TiCo2Al2 in R3m / PBEsol / net magnetization 0.23 μ_B/atom
LaScW2Fe2 in Pmna, no. 53, 2/2 SL / r2SCAN (remark: doubtful: it relaxed to a cell whose proportions differ from the given one's by over 8%) / net magnetization 0.61 μ_B/atom
MnPd2Ge in Cmcm, no. 63 / MGGAC / net magnetization 1.10 μ_B/atom [observed: MnPd2Ge (L2_1, Fm-3m): saturation moment per atom = 0.8 μB (additional phase present)]
Mn2Fe4SnSi in P4/mmm, 1 + 1 superlattice / PBEsol / net magnetization 0.75 μ_B/atom